[r2SCAN + dilute-defect thermodynamics] rhodium silicide (space group P213), Rh_i center (remark: not checked against measurements): effective energy of formation of the defect at low temperature, stoichiometric crystal = 4.32 eV